Within PBE0-D3(BJ)/SMD//B3LYP-D4, the aqueous oxidation of the Ge-Si bond of Ge(SiH3)2(OH)-SiH3 (a cluster model of SiGe) by H2O2 (3 further explicit waters, etchant at 1 mol/L, multistep oxidation) (remark: this method missed its lab check; ωB97M-V's barriers for Ge and SiGe are far above those from measured etch rates) is found to have a free energy of activation ΔG_act (25 °C, max. rise from reactants or any prior minimum) of 81.5 kJ mol⁻¹ and a log10 of the pseudo-first-order Eyring rate constant per bond in s⁻¹ at 25 °C and 1 mol/L etchant of -1.5.
Within r²SCAN-D4/SMD//B3LYP-D4, the aqueous cleavage of the Si-Si bond of Si(OH)F-Si on an edge of a ten-atom cage cut from silicon and capped with H, as on a (100) face (a cluster model of silicon) by F⁻ with NH4⁺ (3 further explicit waters, etchant at 1 mol/L, its parts already together, associative path) (remark: this method missed its lab check) is found to have a free energy of activation ΔG_act (25 °C, max. rise from reactants or any prior minimum) of 29.9 kJ mol⁻¹ and a log₁₀(k_TST/s⁻¹) per bond (25 °C, [preassociated etchant] = 1 M) of 7.6.
Y–O bond cleavage in YCl₂(H₂O)-OY(OH)₂(H₂O) (a cluster model of Y₂O₃) by OH⁻ in aqueous solution (3 further explicit waters, etchant at 1 mol/L, hydrolysis) was studied in ωB97M-V/C-PCM//B3LYP-D4 (remark: this method missed its lab check; the metal has fewer neighbors than in many solids, so may react far more easily than its film; the metal may hold too few waters; ωB97M-V's barriers on metals are below measured ones; forms with a further bridge, which can be much lower, were left out), where its free energy of activation ΔG_act (25 °C, max. rise from reactants or any prior minimum) equals 51.2 kJ mol⁻¹ and its log10 of the pseudo-first-order Eyring rate constant per bond in s⁻¹ at 25 °C and 1 mol/L etchant equals 3.8.
the aqueous cleavage of the Ti-O bond of TiF3-OSi(OH)3 (a cluster model of a silicate of Ti) by HCl (3 further explicit waters, etchant at 1 mol/L, its parts already together, a path on which the metal first binds the new group) was studied in r²SCAN-D4/SMD//B3LYP-D4 (remark: this method missed its lab check; rough, as its top isn't a saddle; the metal has fewer neighbors than in many solids, so may react far more easily than its film; the metal may hold too few waters; ωB97M-V's barriers on metals are below measured ones; forms with a further bridge, which can be much lower, were left out), where its free energy of activation ΔG_act (25 °C, max. rise from reactants or any prior minimum) equals 41.5 kJ mol⁻¹ and its log₁₀(k_TST/s⁻¹) per bond (25 °C, [preassociated etchant] = 1 M) equals 5.5.
Within r²SCAN-D4/SMD//B3LYP-D4, HO₂⁻ oxidation of the Si-Si bond in Si(OH)₃-Si(SiH₃)₂GeH₃, a cluster model of SiGe, in water (3 further explicit waters, etchant at 1 mol/L, multistep oxidation) (remark: this method missed its lab check) is found to have a free energy of activation ΔG_act (25 °C, max. rise from reactants or any prior minimum) of 42.3 kJ mol⁻¹ and a log10 of the pseudo-first-order Eyring rate constant per bond in s⁻¹ at 25 °C and 1 mol/L etchant of 5.4.
Within r²SCAN-D4/SMD//B3LYP-D4, the aqueous cleavage of the Si-B bond of SiH2(OH)-BH3⁻ (a cluster model of boron-doped silicon) by water (helped by H3PO4) (3 further explicit waters, etchant at 1 mol/L, direct path with no adduct) (remark: this method missed its lab check) is found to have a free energy of activation ΔG_act (25 °C, max. rise from reactants or any prior minimum) of 59.8 kJ mol⁻¹ and a log10 of the pseudo-first-order Eyring rate constant per bond in s⁻¹ at 25 °C and 1 mol/L etchant of 2.3.
the aqueous cleavage of the Si-C bond of SiF3-CH2SiH3 (a cluster model of SiC or SiCO) by HF with H3O⁺ (3 further explicit waters, etchant at 1 mol/L, its parts already together, associative path) was studied in PBE0-D3(BJ)/SMD//B3LYP-D4 (remark: this method missed its lab check), where its free energy of activation ΔG_act (25 °C, max. rise from reactants or any prior minimum) equals 152.4 kJ mol⁻¹ and its log₁₀(k_TST/s⁻¹) per bond (25 °C, [preassociated etchant] = 1 M) equals -13.9.
Within r²SCAN-D4/SMD//B3LYP-D4, the aqueous cleavage of the Ge-Si bond of GeH2F-SiH3 (a cluster model of SiGe) by OH⁻ (3 further explicit waters, etchant at 1 mol/L, associative path) (remark: this method missed its lab check; ωB97M-V's barriers for Ge and SiGe are far above those from measured etch rates) is found to have a free energy of activation ΔG_act (25 °C, max. rise from reactants or any prior minimum) of 93.7 kJ mol⁻¹ and a log10 of the pseudo-first-order Eyring rate constant per bond in s⁻¹ at 25 °C and 1 mol/L etchant of -3.6.